DFT results

## CH2CO(ads) → CH2C(ads) + O(ads) on the Rh(100) surface
r2SCAN+rVV10//rev-vdW-DF2 results
remark: the same calculation in rev-vdW-DF2 missed its lab check
activation barrier from the adsorbed reactant: 1.26 eV
energy of the transition state relative to the gas-phase reactant: -1.37 eV

## MoSi2(110) surface step CH3C(CH2)CH3(a) → CH3C(CH)CH3(a) + H(a) (tetragonal phase, Mo/Si-terminated)
rev-vdW-DF2 results
remark: this method missed its lab check
activation barrier from the adsorbed reactant: 0.57 eV
energy of the transition state relative to the gas-phase reactant: -0.59 eV

## the reaction MoOCl4* → MoCl4* + O* on Mo(321) precovered with 7.2 CH3 per nm², 1.11 nm² cell
RPBE//rev-vdW-DF2 results
remark: the layer rearranges into a higher form than its reference, and a lower one may exist; the barrier may be too high, as the path starts above the reactants' lowest state; the search may have missed a lower arrangement of the layer; the reactant is unbound in this method, so this means little
activation barrier from the adsorbed reactant: 1.40 eV

## bond-breaking step HCHO* → HCO* + hydrogen adatom on ruthenium (0001) with a preadsorbed CH2CHCH2 density of 2.9 nm⁻², 1.02 nm² cell
RPBE//rev-vdW-DF2 results
activation barrier from the adsorbed reactant: 0.18 eV
energy of the transition state less that on the clean surface, both relative to the gas: 0.21 eV